First-principles data

LDA gives tetragonal KTlBr₂ [P4/mmm, no. 123] a volume of 28 Å³/atom.
r²SCAN predicts that triclinic BiHg₂BeF₇ [P1, no. 1] has a volume of 16 Å³/atom.